ordered Si0.5Ge0.5(010) surface (#38), 5.9-Å-thick slab passivated with hydrogen
functional: r2SCAN
remark: doubtful: it includes the strain energy of another functional's geometry
surface energy referenced to the bulk and molecular H2: 0.221 J/m2

2H-silicon carbide(10-10) surface, 13.3-Å-thick slab passivated with hydrogen
functional: PET-OMat-S (machine-learned potential)
surface energy referenced to the bulk and molecular H2: -0.149 J/m2

germanium-IV(110) surface, 7.3-Å-thick slab passivated with hydrogen
functional: PBE
remark: doubtful: it includes the strain energy of another functional's geometry
surface energy referenced to the bulk and molecular H2: 0.436 J/m2

lonsdaleite (carbon) (#194), (0001) surface plane, 6.2-Å-thick slab passivated with hydrogen
functional: PET-OMat-S (machine-learned potential)
surface energy referenced to the bulk and molecular H2: -1.136 J/m2

ordered Ge0.75Si0.25(100) surface (#115), 13.9-Å-thick slab passivated with hydrogen
functional: PBEsol
surface energy referenced to the bulk and molecular H2: 0.317 J/m2

hexagonal diamond tin(10-10) surface, 4.0-Å-thick slab passivated with hydrogen
functional: PET-OMat-S (machine-learned potential)
surface energy referenced to the bulk and molecular H2: 0.339 J/m2

zinc-blende Sn0.5Ge0.5(110) surface, 6.6-Å-thick slab passivated with hydrogen
functional: PBEsol
remark: doubtful: it includes the strain energy of another functional's geometry
surface energy referenced to the bulk and molecular H2: 0.314 J/m2

SnSi2Ge3 (Imm2), (010) surface, 18.2 Å film, hydrogen-capped
functional: PBEsol
surface energy referenced to the bulk and molecular H2: 0.273 J/m2

ordered Sn0.25Si0.25Ge0.5(11-20) surface (#160), 6.3-Å-thick slab passivated with hydrogen
functional: rev-vdW-DF2
remark: doubtful: it includes the strain energy of another functional's geometry
surface energy referenced to the bulk and molecular H2: 0.408 J/m2

lonsdaleite silicon(11-20) surface, 5.7-Å-thick slab passivated with hydrogen
functional: PBEsol
surface energy referenced to the bulk and molecular H2: 0.195 J/m2

ordered Ge0.25Si0.75(001) surface (#12), 20.0-Å-thick slab passivated with hydrogen
functional: vdW-DF-cx
remark: doubtful: it includes the strain energy of another functional's geometry
surface energy referenced to the bulk and molecular H2: 0.726 J/m2

ordered Si0.5Sn0.5(010) surface (#44), 11.1-Å-thick slab passivated with hydrogen
functional: PET-OMat-S (machine-learned potential)
surface energy referenced to the bulk and molecular H2: 0.160 J/m2